Computed values

Ag₈In₃Bi intermetallic (R3m, No. 160) / r2SCAN+SOC (remark: doubtful: the k-mesh, or the interpolation on it, may be too coarse) / average DOS within approximately ±0.4 eV of the Fermi level 0.291 states/eV per atom
MnFePtCo intermetallic (Imm2, No. 44) / DFT (LDA) / average DOS within approximately ±0.4 eV of the Fermi level 1.466 states/eV per atom / max. atomic spin moment ms 2.090 μ_B
ZrTi₇Au₂Ag₂ intermetallic (I4mm, No. 107) / DFT (r2SCAN) / average DOS within approximately ±0.4 eV of the Fermi level 0.679 states/eV per atom
TaNbZr2Se6Te2 (P3m1) / rVV10 / average DOS within approximately ±0.4 eV of the Fermi level 0.438 states/eV per atom
BCRu₂ (P6̄m2, No. 187) / DFT-PBEsol (remark: doubtful: the average over energy may be far from the value at the Fermi level itself, and can even change the other way) / average DOS within approximately ±0.4 eV of the Fermi level 0.386 states/eV per atom
CuRh5Al9 (R3), at 3 GPa / DFT (LDA) / average DOS within approximately ±0.4 eV of the Fermi level 0.427 states/eV per atom
ZrPt₂In intermetallic (P4₂/mmc, No. 131) / DFT-PBEsol / average DOS within approximately ±0.4 eV of the Fermi level 0.652 states/eV per atom / largest normal-mode wavenumber at the simulation cell's Brillouin-zone center 226.8 cm^-1 / ΔE relative to the Fm3̄m configuration 110.8 meV atom⁻¹
Ta4MoRuC2N4 (Cm), +1% biaxial strain in the (001) plane / optPBE-vdW / average DOS within approximately ±0.4 eV of the Fermi level 0.451 states/eV per atom / E_strain 2.845 meV atom⁻¹ / half-trace of the in-plane stress tensor (compression negative) 4.066 GPa